r2SCAN+rVV10 run on TlMgSb [P4/nmm] finished: magnetic moment per atom = 0.00 Bohr magnetons per atom
r2SCAN+rVV10 run on LaTlSe2 [Fd-3m] finished: magnetic moment per atom = 0.00 Bohr magnetons per atom
r²SCAN run on NbScB2 [Amm2] finished: magnetic moment per atom = 0.00 Bohr magnetons per atom
r2SCAN+rVV10 run on ZrNiSe2 [P3m1] finished: magnetic moment per atom = 0.00 Bohr magnetons per atom
r2SCAN+rVV10 run on Pd4LiSiI3 [P4/mmm] finished: magnetic moment per atom = 0.00 Bohr magnetons per atom
r2SCAN+D4 run on Zn3Te2I2 [P-4m2] finished: magnetic moment per atom = 0.00 Bohr magnetons per atom
r2SCAN+rVV10 run on PdRbCsC2 [P-3m1] finished: magnetic moment per atom = 0.00 Bohr magnetons per atom
r²SCAN run on BeCo2Ti [Fm-3m] finished: magnetic moment per atom = 0.00 Bohr magnetons per atom
r2SCAN+rVV10 run on CsAsO2 [P212121] finished: magnetic moment per atom = 0.00 Bohr magnetons per atom
r2SCAN+rVV10 run on NaScS2 [R3m] finished: magnetic moment per atom = 0.00 Bohr magnetons per atom
HSE06 run on Hg2Si2O5 [C2] finished: magnetic moment per atom = 0.00 Bohr magnetons per atom
r²SCAN run on PdBaS2 [Cmcm] finished: magnetic moment per atom = 0.00 Bohr magnetons per atom
r²SCAN run on Pd9SrSb2P3 [P63/mmc] finished: magnetic moment per atom = 0.00 Bohr magnetons per atom
r²SCAN run on TlHf2S [P-6m2] finished: magnetic moment per atom = 0.00 Bohr magnetons per atom
HSE06 run on Sr2ScTaO6 [I4/m] finished: magnetic moment per atom = 0.00 Bohr magnetons per atom
r²SCAN run on PbRa3O [Pm-3m] finished: magnetic moment per atom = 0.00 Bohr magnetons per atom